DFT results

Formula	Space group	Method	Result
Y3NiGa3Si2	P-62m	SevenNet-0 (machine-learned potential)	elastic tensor component C44 37.71 GPa; νH 0.356; polycrystalline longitudinal sound velocity 4.475 km s⁻¹; polycrystalline transverse sound velocity 2.116 km s⁻¹; Debye temperature (elastic) 266.0 K
Cu1 In3 Lu1	I4mm	PET-MAD-S 1.6 (machine-learned potential)	elastic tensor component C44 20.20 GPa; νH 0.337; polycrystalline longitudinal sound velocity 3.493 km s⁻¹; polycrystalline transverse sound velocity 1.733 km s⁻¹; Debye temperature (elastic) 206.5 K
Mo3 V5	P4/mmm	MACE-MPA-0 (machine-learned potential)	elastic tensor component C44 29.71 GPa; νH 0.398; polycrystalline longitudinal sound velocity 6.254 km s⁻¹; polycrystalline transverse sound velocity 2.579 km s⁻¹; Debye temperature (elastic) 357.8 K
VGeAs	I4mm	HSE06	elastic tensor component C44 140.0 GPa; νH 0.153; polycrystalline longitudinal sound velocity 6.472 km s⁻¹; polycrystalline transverse sound velocity 4.143 km s⁻¹; Debye temperature (elastic) 557.9 K
Ir1 K1 Te2	P6₃/mmc	MACE-MPA-0+D3(BJ) (machine-learned potential)	elastic tensor component C44 23.59 GPa; νH 0.282; polycrystalline longitudinal sound velocity 3.406 km s⁻¹; polycrystalline transverse sound velocity 1.875 km s⁻¹; Debye temperature (elastic) 207.0 K
Al3 As8 Ga1 In4	I-4m2	PET-MAD-S 1.6+D3(BJ) (machine-learned potential)	elastic tensor component C44 42.23 GPa; νH 0.287; calculated Vickers hardness (empirical relation) 4.768 GPa; polycrystalline longitudinal sound velocity 4.599 km s⁻¹; polycrystalline transverse sound velocity 2.514 km s⁻¹; Debye temperature (elastic) 285.0 K
Ba10 Eu1 La1	I4/mmm	MACE-MPA-0 (machine-learned potential)	elastic tensor component C44 10.54 GPa; νH 0.322; polycrystalline longitudinal sound velocity 2.238 km s⁻¹; polycrystalline transverse sound velocity 1.146 km s⁻¹; Debye temperature (elastic) 98.89 K
YLuPSbO8	I-4m2	SevenNet-0+D3(BJ) (machine-learned potential)	elastic tensor component C44 47.48 GPa; νH 0.335; polycrystalline longitudinal sound velocity 6.098 km s⁻¹; polycrystalline transverse sound velocity 3.036 km s⁻¹; Debye temperature (elastic) 429.8 K
Mg1 O1 Sr1 Te1	P6₃mc	SevenNet-l3i5 (machine-learned potential)	elastic tensor component C44 21.57 GPa; νH 0.281; polycrystalline longitudinal sound velocity 4.039 km s⁻¹; polycrystalline transverse sound velocity 2.230 km s⁻¹; Debye temperature (elastic) 251.7 K
Al1 Ga4 Sb6 Tl1	P3m1	GGA-PBEsol	elastic tensor component C44 22.99 GPa; νH 0.279; polycrystalline longitudinal sound velocity 3.782 km s⁻¹; polycrystalline transverse sound velocity 2.095 km s⁻¹; Debye temperature (elastic) 223.8 K
Bi1 Cl6 Hg1 Rb1	P312	MACE-MPA-0 (machine-learned potential)	elastic tensor component C44 3.44 GPa; highest Γ-point phonon frequency of the simulation cell 239.9 cm⁻¹; νH 0.338; polycrystalline longitudinal sound velocity 2.073 km s⁻¹; polycrystalline transverse sound velocity 1.026 km s⁻¹; Debye temperature (elastic) 103.9 K
Al1 Cu1 Ni1 Ti1	F-43m	r²SCAN	elastic tensor component C44 109.8 GPa; νH 0.310; polycrystalline longitudinal sound velocity 6.408 km s⁻¹; polycrystalline transverse sound velocity 3.362 km s⁻¹; Debye temperature (elastic) 477.2 K